DFT results

Crystal	Symmetry	System	Functional	Result
tetragonal Ga1 Li1 Se4 Sn1	I$\bar{4}$	-	r2SCAN+rVV10	crystal density 4.65 g/cm^3; signed distance to the hull of all other phases (positive above) 25 meV/atom; cohesion energy 3.46 eV/atom
tetragonal Co1 Ir5	P4/nmm	-	DFT-r2SCAN	crystal density 20.47 g/cm^3; signed distance to the hull of all other phases (positive above) 16 meV/atom; cohesion energy 6.71 eV/atom; N(E$_{F}$) 0.76 per eV per atom
MoFeB	Pnma	no spin	DFT-PBE	crystal density 8.73 g/cm^3; cohesion energy 6.19 eV/atom; N(E$_{F}$) 1.14 per eV per atom
tetragonal Cs1 F4 Ti1	P4/mmm	-	DFT-PBE	crystal density 3.88 g/cm^3; signed distance to the hull of all other phases (positive above) 6 meV/atom; cohesion energy 4.97 eV/atom; N(E$_{F}$) 0.76 per eV per atom
orthorhombic Cl2 O2 Tl1 Y1	Pmmn	-	DFT-r2SCAN	crystal density 5.43 g/cm^3; signed distance to the hull of all other phases (positive above) 36 meV/atom; cohesion energy 4.52 eV/atom
orthorhombic Si1 Tc2 Zr1	Cmcm	-	DFT-r2SCAN	crystal density 8.38 g/cm^3; signed distance to the hull of all other phases (positive above) 84 meV/atom; cohesion energy 6.35 eV/atom; N(E$_{F}$) 0.43 per eV per atom
hexagonal Li1 Na5 O6	P$\bar{6}$2m	-	DFT-r2SCAN	crystal density 2.57 g/cm^3; signed distance to the hull of all other phases (positive above) 21 meV/atom; cohesion energy 3.23 eV/atom
rhombohedral F6 Ni1 V1	R$\bar{3}$	-	r2SCAN+rVV10	crystal density 4.08 g/cm^3; signed distance to the hull of all other phases (positive above) -24 meV/atom; cohesion energy 4.73 eV/atom